compound  symmetry  system  theory  remark  result
Si(100)-(2×1):H,NH2 with one of each on every dimer and all NH2 along the same edge of the row  -  surface Si atom (bonded to H and 2 Si, and to C of the adsorbate; 1.6 Å below the adsorbate-free surface's top heavy atom) beside reacted acetylacetone (enol) (inserted into a surface Si-Si bond), at a coverage of 0.85/nm²  r²SCAN+rVV10  other products may be lower  bond distance R(Si–H) 1.50 Å; silicon–silicon bond length 2.35 Å; d(Si–C_ads) 1.94 Å
low-density amorphous InGaZnO4 (5.53 g/cm³)  -  O atom (of a hydroxyl; neighbours Zn at 2.12 Å (which has 4 O), In at 2.17 Å (5 O), In at 2.21 Å (6 O); H at 0.986 Å; 0.99 Å from the defect) at interstitial H (charge +1; as a hydroxyl; nearest metals In at 2.5 Å, Zn at 2.6 Å, In at 2.6 Å, Zn at 2.7 Å and Ga at 2.9 Å)  HSE06 ΔSCF on r²SCAN geometries  a learned potential made the glass; includes a lasting rearrangement of the glass; without the cell's charged background, about 0.2 eV higher per unit of positive charge  oxygen 1s core-level binding energy minus its mean value in the film without defects 1.46 eV
the reaction CH2CH* → C2H2* + H* on Ir(111)  -  -  rev-vdW-DF2  -  length of the breaking C-H bond in the transition state 1.37 Å; ν_imag of the transition state (magnitude, slab frozen) 474 cm^-1; total net Bader charge of the adsorbed species in the TS geometry -0.22 e; E_ZPE(TS) − E_ZPE(IS) -0.11 eV
C  Fd-3m  Al on C's site next to O on C's site, in its lowest form at each charge  HSE06  -  Ω_rel at q = 0 11.6 Å^3; biaxial strain coefficient of the defect formation energy ((001) plane, tensile positive), lowest value over all orientations, charge state 0 -660 meV/%; largest (most positive or least negative) strain derivative of the formation energy among defect orientations, (001) biaxial tension, q = 0 -471 meV/%; minimum ∂E_form/∂ε over orientations, uniaxial tension along [110] with lateral relaxation, charge state 0 -423 meV/%; rate of change of the formation energy with uniaxial-stress tensile strain along [110], q = 0, highest value over orientations -226 meV/%